slab model of the orthorhombic Pca21 ZrO2 (101) surface (free-standing, 8 cation layers), polarization along c, NH substituted for O on both surfaces, 3 per surface per 37 Å² cell / HSE06 on r²SCAN+rVV10 geometries (remark: not checked against measurements; the bare film is only metastable; it may have no barrier to the lower form; sensitive to the arrangement of H; only metastable) / ionisation potential shift relative to the clean slab (measured from the bulk valence band maximum, averaged over the two faces): -0.94 eV